Simulation summary

| formula | symmetry | case | method | bulk modulus B_0 [GPa] | experimental value |
|---|---|---|---|---|---|
| MgSnN2 | P3m1 | on the lattice of MgGeN2 | PET-MAD-S 1.6 (machine-learned potential) | 242 | - |
| monoclinic SnGe5Te6 | Pm, #6 | - | PET-MAD-S 1.6 (machine-learned potential) | 28 | - |
| orthorhombic magnesium yttrium lutetium germanide (MgYLuGe2) | Cmmm, #65 | - | SevenNet-l3i5 (machine-learned potential) | 73 | - |
| aphthitalite (NaK3S2O8) | - | - | DFT-r2SCAN | 38 | - |
| tetragonal CrLaAsS | P4/nmm, #129 | - | PET-OMat-S (machine-learned potential) | 42 | - |
| monoclinic AuSbV2O7 | C2, #5 | - | PET-MAD-S 1.6+D3(BJ) (machine-learned potential) | 36 | - |
| hexagonal niobium vanadium nitride (NbVN2) | P-6, #174 | - | PET-OMat-S (machine-learned potential) | 321 | - |
| trigonal titanium vanadium carbide (TiVC) | P3m1, #156 | - | PET-OMat-S (machine-learned potential) | 174 | - |
| TiWO5 | Pmm2 | - | SevenNet-0 (machine-learned potential) | 151 | - |
| tetragonal intermetallic Ir2CoNiAl4 | P4/mmm, #123 | - | PET-OMat-S (machine-learned potential) | 191 | - |
| fcc gold | - | - | RPBE | 122 | bulk modulus = 167 GPa (fcc, 298 K) |
| CdSc2O4 | R3m | - | MACE-MPA-0 (machine-learned potential) | 102 | - |